DFT results

CaRh₂B₂ [Fddd] by r2SCAN → phonon energy below which half of the resistivity at 77 K lies 16 meV
HfGa2 [I41/amd] by r2SCAN → phonon energy below which half of the resistivity at 77 K lies 13 meV
Hf₂Si [I4/mcm] by r2SCAN → phonon energy below which half of the resistivity at 77 K lies 15 meV
NiRh₄Zn₅ [P4/mmm] by r2SCAN → phonon energy below which half of the resistivity at 77 K lies 13 meV
LaPdAg [Pnma] by r2SCAN → phonon energy below which half of the resistivity at 77 K lies 9.8 meV
Sc₄AgGa₃ [P4/mmm] by r2SCAN → phonon energy below which half of the resistivity at 77 K lies 5.9 meV
D019 Ti₃Al by r2SCAN → phonon energy below which half of the resistivity at 77 K lies 21 meV
Pt₂RhSn [P4/mmm] by r2SCAN → phonon energy below which half of the resistivity at 77 K lies 11 meV
Zr₅Sn₃B [P6₃/mcm] by r2SCAN → phonon energy below which half of the resistivity at 77 K lies 12 meV
LuPtIn [P6̄2m] by r2SCAN → phonon energy below which half of the resistivity at 77 K lies 9.8 meV
BaPdPtSb₂ [I4/mmm] by r2SCAN → phonon energy below which half of the resistivity at 77 K lies 8.9 meV
HfAuGa [P6̄m2] by PBEsol+SOC → phonon energy below which half of the resistivity at 77 K lies 11 meV